We ran DFT (r2SCAN) on the (100) surface of matlockite-type BaFI in P4/nmm (9.2 Å film) and found that its ionisation energy is 5.44 eV. We ran DFT-PBEsol on a film with its surfaces parallel to the (11-20) planes of intermetallic PdAuCuSn$_{2}$ (roughly 9 angstroms thick, using the ordered phase's crystallographic axes, outermost tin atoms replaced by bismuth) and found that its mean NN distance is 2.658 angstrom, its geometric thickness (center to center of the outermost atoms) is 7.392 angstrom and its nearest-neighbour distance from a substitution site to the rest of the slab is 2.674 angstrom. When a chromium atom occupying a platinum lattice site in L10 PtNi in P4/mmm, #123 (1/16 substitution) is calculated with DFT-PBEsol (remark: doubtful), the substitution energy E$_{sub}$ is -0.10 eV. We ran DFT-PBEsol on the (11-20) surface plane of potassium strontium antimonide (KSrSb) in P6$_{3}$/mmc, #194 (11.5 Å slab) and found that its surface formation energy is 0.49 J/m2. When ordered SnTe$_{0.25}$Se$_{0.75}$ in Pm-3m, #221 is calculated with mBEEF, the formation enthalpy is -0.26 eV/atom. We ran MACE-MPA-0 (machine-learned potential) on potassium manganese antimonide (KMnSb) in P4/nmm, #129 (remark: not the ground state) and found that its formation enthalpy is -0.18 eV/atom. When copper nickel oxide (CuNiO$_{2}$) in I4$_{1}$22, #98 is calculated with r2SCAN-L (remark: doubtful: it includes the strain energy of another functional's geometry), the mixing energy relative to CuO and NiO in the P42/mmc structure is 5.907 meV/atom. When a tantalum atom occupying a tin lattice site in a sheet of SnTeS$_{4}$ (1/12 substitution) is calculated with hybrid DFT (HSE06), the ionisation energy is 5.81 eV.